Calculated properties

the reaction CH3C(C)C(CH)(CH3)O* → CH3C(C)C(C)(CH3)O* + H* on Ru(0001) by r2SCAN+rVV10//rev-vdW-DF2 (remark: not checked against measurements) → ΔE_r (each adsorbed species calculated separately) -0.47 eV
Ti(NH)I4(ads) → Ti(NH)I3(ads) + I(ads) on TiN(100) with mixed N/Ti termination by rev-vdW-DF2 (remark: this method puts whole depositions too far uphill) → ΔE_r (each adsorbed species calculated separately) -1.10 eV
Si(CH3)2(OC(CH3)(CHC(CH3)(O)))* → acac* + Si(CH3)2* on Mo(110), acac: acetylacetonate by RPBE//rev-vdW-DF2 (remark: not checked against measurements) → ΔE_r (each adsorbed species calculated separately) -0.49 eV
amorphous Al2O3 surface bearing 7.2 OH groups per nm², reaction [C5H7O2]* + Mo(NMe2)4 → NMe2* + [C5H7O2]Mo(NMe2)3* (Mo(NMe2)4 = tetrakis(dimethylamido)molybdenum) at a full inhibitor layer of acetylacetone (enol) (bound by Hacac + OH* → C5H7O2* + H2O; 3.6 per nm²), 1.11 nm² supercell by r2SCAN+rVV10 (remark: not checked against measurements; in the adsorbed product the ligand only bridges to the surface; one patch of a glass that a learned potential made; the slab has a lower form) → final-state energy with products adsorbed, relative to reactants at infinite separation 1.42 eV